Computed values

Crystal	Symmetry	Theory	States at the Fermi level [per eV per atom]
intermetallic Ti4NbIr5	P4/mmm	r²SCAN	0.70
intermetallic Y2PdZn5	Cmcm	r²SCAN	0.43
intermetallic Nb2NiSn	P4/mmm	r²SCAN	0.84
intermetallic MgPd2Zn5	Pbam	r²SCAN	0.28
lanthanum tungsten carbide (LaWC2)	Pnma	r²SCAN	0.29
MgRh4In3	I4/mmm	r²SCAN	0.16
intermetallic Ca3Al5	Cmcm	r²SCAN	0.28
uranium platinum silicide (UPt2Si2)	P4/nmm	r²SCAN	0.48
Ti4InAlC2	P-6m2	r²SCAN	0.30
Y6As3PSe2	C2/m	r²SCAN	0.27
Y4As3Te	P63/mmc	r²SCAN+rVV10	0.22
intermetallic Ni4Ir3Zn	C2/m	r²SCAN	0.88
europium iridium silicide (EuIrSi3)	I4mm	r²SCAN	0.45
Ba2Rh4Sb3As	P-4m2	r²SCAN	0.53
Hf4Ni2SbP	Pm	r²SCAN	0.61
intermetallic La3ScIn2	Ibam	r²SCAN	0.59
Zr2CoPt3Si4	P-4m2	r²SCAN	0.15
intermetallic Ni2Pt8Au	C2/m	r²SCAN	0.83
intermetallic Sr3Sn5	Cmcm	r²SCAN	0.40
V	Pm-3n	r²SCAN	0.75
intermetallic Mg6AuZn	I4/mmm	r²SCAN	0.32
intermetallic Sc6RhCu5	Cmmm	r²SCAN	0.65
silver antimonide (Ag5Sb3)	Cmmm	r²SCAN	0.33
SrCaPt2Sn4	Amm2	r²SCAN	0.29